Calculated properties

Crystal  Symmetry  System  Method  Remark  Result
B-ditantalum pentoxide  -  Gd_Ta  DD-RSH-CAM  a further charge may be stable  highest stable charge 0.00 e; lowest stable charge -2 e
zinc-blende GeSi  No. 216  Pt_Ge  DD-RSH-CAM  -  highest stable charge 1 e
α-aluminum(III) oxide  -  P_O  DD-RSH-CAM  the carriers may be the host's own; a charge may not be stable; this method missed its lab check  highest stable charge 7 e
beta-trisilicon tetranitride  -  O_i  HSE06  a lower state may be missing; a charge may not be stable; the carriers may be the host's own; a further charge may be stable; this method missed its lab check  highest stable charge 2 e